Calculated properties

Within PBEsol on r2SCAN+rVV10 geometries, a free-standing HfO2 slab (parent phase: polar orthorhombic Pca21, orientation: (111), cation layers: 8) (polar axis: c, cell area: 45 Å², adsorbed H2O: 4 per face, H⁺ moved from positive to negative face: 1) (remark: not checked against measurements) is found to have a surface energy (mean of both faces, relative to the crystal and free H2O at 0 K) of -0.4 J m⁻², a relative energy ΔE taking the bulk m-phase (P21/c) and isolated H2O at 0 K as zero of -12.5 meV per cation, an E_rel of the parent crystal (reference: bulk monoclinic P21/c) of 60.0 meV per cation and a cumulative H2O adsorption energy per cell on the initially bare film (negative if energetically favoured) of -10.910 eV.
a slab model of the antipolar orthorhombic Pbca ZrO2 (100) surface (free-standing, 6 cation layers) (2 O removed from each face of the 27 Å² slab cell with 2 F added for each one, indexed using cell edges of 10.1, 5.3 and 5.1 Å) was studied in r2SCAN on r2SCAN+rVV10 geometries (remark: not checked against measurements), where its surface energy (mean of both faces, relative to the crystal and free HF and H2O at 0 K) equals -1.2 J m⁻², its energy with respect to the bulk monoclinic (P21/c) phase and isolated HF and H2O molecules at 0 K equals -290.5 meV per cation, its E_rel of the parent crystal (reference: bulk monoclinic P21/c) equals 39.8 meV per cation, its total-energy change per oxygen atom of the bare film replaced by 2 F, with uptake of HF and release of H2O (exothermic if negative) equals -2.559 eV and its absolute value of the vacuum-level discontinuity across the film equals 0.00 eV.